Sc₂WB₆ (R3̄m), temperature: 600, bands: hse06 | Boltzmann transport at a constant relaxation time (r2SCAN's bands fitted to HSE06's, with spin-orbit coupling) | intrinsic (undoped) thermoelectric power at 600 K -42 μV/K
PdP₂ (Pa3̄), temperature: 600, bands: hse06 | Boltzmann transport at a constant relaxation time (r2SCAN's bands fitted to HSE06's, with spin-orbit coupling) | intrinsic (undoped) thermoelectric power at 600 K 147 μV/K
TaAs (P-6m2) | Boltzmann transport at a constant relaxation time (r2SCAN's bands fitted to HSE06's, with spin-orbit coupling) | intrinsic (undoped) thermoelectric power at 600 K 12 μV/K | electron conductivity effective mass m*c (n = 10²⁰ cm⁻³, T = 600 K) 1.01 m_e | CRTA Seebeck coefficient α at an n-type carrier density of 10²⁰ cm⁻³ and 600 K 6 μV/K | p-type conductivity mass at 600 K and a doping level of 10²⁰ cm⁻³ 0.24 m_e | thermopower at 600 K for hole doping of 10²⁰ cm⁻³ within the constant scattering time approximation 19 μV/K | n-type Fermi surface complexity factor Nv*K* at 10²⁰ cm⁻³ and 600 K 3.0
RhGeTe (Pbca), temperature: 600, bands: hse06 | Boltzmann transport at a constant relaxation time (r2SCAN's bands fitted to HSE06's, with spin-orbit coupling) | intrinsic (undoped) thermoelectric power at 600 K 73 μV/K
hexagonal GeSb₂Te₄, temperature: 600, bands: hse06 | Boltzmann transport at a constant relaxation time (r2SCAN's bands fitted to HSE06's, with spin-orbit coupling) | intrinsic (undoped) thermoelectric power at 600 K 54 μV/K
YBi (P6̄m2) | Boltzmann transport at a constant relaxation time (r2SCAN's bands fitted to HSE06's, with spin-orbit coupling) | intrinsic (undoped) thermoelectric power at 600 K 24 μV/K | electron conductivity effective mass m*c (n = 10²⁰ cm⁻³, T = 600 K) 0.23 m_e | CRTA Seebeck coefficient α at an n-type carrier density of 10²⁰ cm⁻³ and 600 K -37 μV/K | p-type conductivity mass at 600 K and a doping level of 10²⁰ cm⁻³ 0.15 m_e | thermopower at 600 K for hole doping of 10²⁰ cm⁻³ within the constant scattering time approximation 63 μV/K | n-type Fermi surface complexity factor Nv*K* at 10²⁰ cm⁻³ and 600 K 10.9
In₄Te₂S (Pnnm), temperature: 600, bands: hse06 | Boltzmann transport at a constant relaxation time (r2SCAN's bands fitted to HSE06's, with spin-orbit coupling) | intrinsic (undoped) thermoelectric power at 600 K -163 μV/K
OsTe₂ (Pa3̄), temperature: 600, bands: hse06 | Boltzmann transport at a constant relaxation time (r2SCAN's bands fitted to HSE06's, without spin-orbit coupling) | intrinsic (undoped) thermoelectric power at 600 K -273 μV/K
ZrTeS (C2/m), temperature: 600, bands: hse06 | Boltzmann transport at a constant relaxation time (r2SCAN's bands fitted to HSE06's, with spin-orbit coupling) | intrinsic (undoped) thermoelectric power at 600 K 84 μV/K
WSi₂ (C222), temperature: 600, bands: hse06 | Boltzmann transport at a constant relaxation time (r2SCAN's bands fitted to HSE06's, with spin-orbit coupling) | intrinsic (undoped) thermoelectric power at 600 K -60 μV/K
ScAs (P6̄m2) | Boltzmann transport at a constant relaxation time (r2SCAN's bands fitted to HSE06's, with spin-orbit coupling) | intrinsic (undoped) thermoelectric power at 600 K 21 μV/K | electron conductivity effective mass m*c (n = 10²⁰ cm⁻³, T = 600 K) 0.30 m_e | CRTA Seebeck coefficient α at an n-type carrier density of 10²⁰ cm⁻³ and 600 K -7 μV/K | p-type conductivity mass at 600 K and a doping level of 10²⁰ cm⁻³ 0.10 m_e | thermopower at 600 K for hole doping of 10²⁰ cm⁻³ within the constant scattering time approximation 35 μV/K | n-type Fermi surface complexity factor Nv*K* at 10²⁰ cm⁻³ and 600 K 7.4
Tl₄SnTe₃ (I4/mcm), temperature: 600, bands: hse06 | Boltzmann transport at a constant relaxation time (r2SCAN's bands fitted to HSE06's, with spin-orbit coupling) | intrinsic (undoped) thermoelectric power at 600 K -79 μV/K